Calculated properties

We ran RPBE//rev-vdW-DF2 on the reaction TiBr4* + AlH3* → AlH3Br* + TiBr3* on Al-terminated Al3Ti(110) (remark: this method puts whole depositions too far uphill; the program warned about an electronic state) and found that its reaction energy for separately adsorbed reactants and products is -0.01 eV.
We ran r2SCAN+rVV10//rev-vdW-DF2 on the Langmuir–Hinshelwood step cyclo[C(CC)CCH(O)CHCHCH](a) + O(a) → cyclo[C(CC)CCH(O)CCHCH](a) + OH(a) over Mo(111) (remark: not checked against measurements) and found that its reaction energy for separately adsorbed reactants and products is 0.87 eV.
We ran rev-vdW-DF2 on the formation of adsorbed Cp and SiI from adsorbed cyclo[CH(SiI)CHCHCHCH] on silicon-terminated hexagonal MoSi2(10-11) (remark: not checked against measurements) and found that its reaction energy for separately adsorbed reactants and products is 0.46 eV.
We ran r2SCAN+rVV10 on the reaction N-H* + HfCpCl3 → N-Hf(C5H5)Cl2* + HCl (HfCpCl3 = trichloro(cyclopentadienyl)hafnium) on NH2/NH-terminated amorphous Si3N4 (4.3 NH2/nm², 4.3 NH/nm²) (lateral cell area: 1.16 nm²) (remark: not checked against measurements; its edge-sharing tetrahedra may be unusually reactive; one patch of a glass that a learned potential made; the slab has a lower form) and found that its overall reaction energy, separated reactants to separated products is -0.22 eV.
When Ni/Si-terminated NiSi(111): SiCl3OC(CH3)(CHC(CH3)(O))* -> acac* + SiCl3* (acac: acetylacetonate) is calculated with optB88-vdW//rev-vdW-DF2 (remark: not checked against measurements; a lower, chelated state may have been missed), the reaction energy for separately adsorbed reactants and products is -0.76 eV.
We ran rev-vdW-DF2 on the surface step CH3C(CH)C(CH2)CH2* + O* → CH3C(C)C(CH2)CH2* + OH* on the (10-15) face of ruthenium (remark: not checked against measurements) and found that its reaction energy for separately adsorbed reactants and products is -0.25 eV.
We ran optB88-vdW//r2SCAN+rVV10 on the reaction Ru(tmm)(CO)3 → Ru(tmm)(CO)2* + CO (Ru(tmm)(CO)3 = tricarbonyl(trimethylenemethane)ruthenium) at a full inhibitor layer of octylphosphonic acid (bound by OctPO3H2 + OH* → PC8H18O3* + H2O; 0.7 per nm²) on methylated amorphous SiO2 with 2.8 Si-CH3/nm² and 1.4 OH/nm² (model of SiOCH) (lateral cell area: 1.45 nm²) (remark: not checked against measurements; one patch of a glass that a learned potential made; the slab may have a lower form) and found that its overall reaction energy, separated reactants to separated products is 1.01 eV.
We ran r2SCAN+rVV10//rev-vdW-DF2 on the reaction CO2* → CO* + O* on Al/Sc-terminated Al3Sc(111) (remark: not checked against measurements) and found that its reaction energy for separately adsorbed reactants and products is -1.35 eV.
We ran r2SCAN+rVV10 on the etch step *InCl2 + Cl2(g) → *InCl2-Cl + Cl (on 1 As and 1 In) (Cl2 splitting its Cl-Cl bond; once the site has reacted with 2 Cl2) on bare In0.5Ga0.5As(110) (1.46 nm² cell) (remark: not checked against measurements; a surface atom is also pulled from its site; the alloy is an ordered stand-in; the reacting atom has left the lattice) and found that its reaction energy referenced to the separated reactants is -1.98 eV.
When the dissociation of adsorbed CH3CH2CH2 into adsorbed CH3CHCH2 and H on Ir(211) is calculated with RPBE//rev-vdW-DF2 (remark: not checked against measurements), the reaction energy for separately adsorbed reactants and products is -0.59 eV.
When the reaction cyclo[CCHCH(O)CHCHCH]* → cyclo[CCCH(O)CHCHCH]* + H* on Rh(211) is calculated with rev-vdW-DF2 (remark: not checked against measurements), the reaction energy for separately adsorbed reactants and products is -0.42 eV.
We ran RPBE//rev-vdW-DF2 on the surface reaction Rh(CH3)(PF3)2_ads → Rh(PF3)2_ads + CH3_ads at the Al/Rh-terminated (110) surface of RhAl (remark: this method puts whole depositions too far uphill) and found that its reaction energy for separately adsorbed reactants and products is -0.57 eV.